Calculations on trigonal Sr₃As₂ (tristrontium diarsenide) (space group P3̄m1) with DFT-LDA yield a directionally averaged hole effective mass (harmonic mean) of 0.240 m₀, a G_VRH of 19.76 GPa, an E_VRH of 51.06 GPa, an elastic tensor component C11 of 73.53 GPa and an elastic tensor component C12 of 34.62 GPa.
With GGA-PBEsol, we obtain for trigonal S₂Sr₃Te (space group P3̄m1) a directionally averaged hole effective mass (harmonic mean) of 0.485 m₀, a G_VRH of 29.47 GPa, an E_VRH of 72.92 GPa, an elastic tensor component C11 of 82.56 GPa and an elastic tensor component C12 of 24.16 GPa.
Calculations on orthorhombic Br₄GeNa₂ (space group Cmmm) with rev-vdW-DF2 (remark: doubtful) yield a directionally averaged hole effective mass (harmonic mean) of 1.534 m₀.
With r2SCAN+SOC, we obtain for cubic lithium copper titanium selenide LiCu₃TiSe₄ (space group P4̄3m) a directionally averaged hole effective mass (harmonic mean) of 0.625 m₀.
With GGA-PBEsol, we obtain for tetragonal sodium lithium gold iodide NaLi₂AuI₄ (space group I4̄2m) a directionally averaged hole effective mass (harmonic mean) of 1.023 m₀, a G_VRH of 3.54 GPa, an E_VRH of 9.95 GPa, an elastic tensor component C11 of 21.35 GPa and an elastic tensor component C12 of 15.47 GPa.
Calculations on Sr2OsO6 (space group P-3) with r2SCAN meta-GGA (remark: doubtful) yield a directionally averaged hole effective mass (harmonic mean) of 1.917 m₀.
With DFT-LDA, we obtain for orthorhombic Cd₂STe₃Zn₂ (space group Amm2) (remark: doubtful: the gap is so narrow that the bands may be inverted) a directionally averaged hole effective mass (harmonic mean) of 0.132 m₀.
Calculations on monoclinic Ga₂S₅Sb₂Se (space group C2) with DFT-LDA yield a directionally averaged hole effective mass (harmonic mean) of 0.662 m₀.
With DFT-LDA, we obtain for orthorhombic CdCs₂La₂S₆Zn (space group Amm2) (remark: doubtful) a directionally averaged hole effective mass (harmonic mean) of 0.829 m₀.
Calculations on cubic lithium tantalum selenide Li₃TaSe₄ (space group P4̄3m) with DFT-LDA yield a directionally averaged hole effective mass (harmonic mean) of 1.560 m₀.
With SOGGA11, we obtain for monoclinic PbSe₂Sr₄Te₃ (space group Cm) a directionally averaged hole effective mass (harmonic mean) of 0.353 m₀ and a mixing energy relative to Sr₄PbSe₅ and Sr₄PbTe₅ in the I4/m structure of 15.86 meV atom⁻¹.
Calculations on MgZnHg2S4 (space group I-42m) with GGA-PBEsol yield a directionally averaged hole effective mass (harmonic mean) of 0.258 m₀, a G_VRH of 19.40 GPa, an E_VRH of 52.82 GPa, an elastic tensor component C11 of 80.09 GPa and an elastic tensor component C12 of 56.71 GPa.
With r2SCAN meta-GGA, we obtain for orthorhombic Mg₂S₅SeZn₄ (space group Pmm2) a directionally averaged hole effective mass (harmonic mean) of 0.486 m₀.
With SCAN+rVV10, we obtain for AlInGa2O6 (space group Cm) (remark: doubtful) a directionally averaged hole effective mass (harmonic mean) of 1.493 m₀.
Calculations on rhombohedral cesium bismuth sulfide CsBiS₂ (space group R3m) with optB88-vdW yield a directionally averaged hole effective mass (harmonic mean) of 1.454 m₀.
Calculations on LaLi5F8 (space group I-4m2) with r2SCAN meta-GGA yield a directionally averaged hole effective mass (harmonic mean) of 3.911 m₀.